{"formula": "InCuAg", "sg": "I4mm", "xc": "DFT (r2SCAN)", "remark": "without LO-TO splitting", "highest zone-center phonon frequency [cm⁻¹]": 152}